compound & symmetry & case & method & remark & work function [eV] \\
\hline
HfAuIn (11-20) & P-6m2 & 4.7 Å thick film & HSE06 & - & 4.49 \\
CaFeCoC2 & I-4m2 & (100) surface, 10.2 Å film & optPBE-vdW & - & 4.41 \\
YAu2In & - & (11-20) slab, about 9 Å thick, orientation given in the ordered crystal's axes, with palladium in place of the outermost gold & HSE06 & - & 3.86 \\
Y3NiGa3Sn2 (10-10) & P-62m & 6.2 Å thick film & r2SCAN & - & 3.59 \\
Rb2PtTe2 (100) & Immm & 10.0 Å thick film & PBEsol & doubtful & 3.38 \\
In3AsSb2 (010) & C2/m & 8.9 Å thick film & HSE06 & - & 4.33 \\
SrPd4Si4 & - & (100) film, about 8 Å thick (on the ordered crystal's own axes), with Cu for the outermost Pd & HSE12s+SOC & - & 4.22 \\
Zr2PdAl & P4/mmm & (110) surface, 10.6 Å film & HSE06 & - & 3.86 \\